Compound; Space group; Theory; Result
Mo7Cr; R-3m; r2SCAN meta-GGA; "shortest Cr–Cr bond length 2.68 Å; closest Mo–Cr contact distance 2.70 Å; shortest Mo–Mo bond length 2.71 Å"
Cr3SnS8; #166; r2SCAN meta-GGA; electronic density of states N(EF) with SO coupling 0.57 per eV per atom
elpasolite Cs2KEuCl6; -; r2SCAN+rVV10; formation energy per atom -2.4 eV per atom
CoPdBr4; #15; r2SCAN+U+rVV10; "average net Bader charge per Co atom 1.12 e; average net Bader charge per Pd atom 0.48 e; average net Bader charge per Br atom -0.40 e"